| crystal | symmetry | case | theory | remark | result |
|---|---|---|---|---|---|
| rock-salt cadmium sulphide | - | zinc at an interstitial site (Zn_i) | DFT-r2SCAN | - | volume change on inserting one Zn atom 25.9 Å3; ΔM_tot of the cell on adding one Zn atom 0.00 Bohr magnetons |
| ilmenite-type LiNbO3 | R-3 | interstitial Zn | DFT-r2SCAN | with one Li atom pushed out of its site | volume change on inserting one Zn atom 13.2 Å3 |